compound  case  theory  remark  result
free-standing (001) slab of polar orthorhombic (Pca21) ZrO$_{2}$ with 12 cation layers  P ∥ c, OH⁻(ads) on the P+ face and H⁺(ads) on the P− face, 1 of each per 27 Å² cell  LDA on r2SCAN+rVV10 geometries  not checked against measurements; rough, as the bare film leaves this phase  energy change from the bare film (per pair of charges put on the faces, taking up H2O, negative if favorable) -2.175 eV
unsupported (112) nanosheet comprising 8 cationic layers of t-Hf$_{0.5}$Zr$_{0.5}$O$_{2}$ (P42/nmc)  indices in the a, b, c = 3.6, 3.6, 5.2 Å setting, Hf/Zr alternating plane by plane, after adsorption of 1 HCl per side per 37 Å² cell  r2SCAN on r2SCAN+rVV10 geometries  not checked against measurements; it may have no barrier to the lower form; rough, as the bare film leaves this phase; only metastable  energy change from the bare film (per HCl taken up, negative if favorable) -2.139 eV
free-standing (101) slab of polar orthorhombic (Pca21) HfO$_{2}$ with 8 cation layers  in-plane lattice biaxially strained by +3%, c is the polar axis, negative face decorated with H⁺ and positive face with OH⁻, each at 1 per 39 Å²  PBEsol on r2SCAN+rVV10 geometries  not checked against measurements; the bare film is only metastable  energy change from the bare film (per pair of charges put on the faces, taking up H2O, negative if favorable) -2.549 eV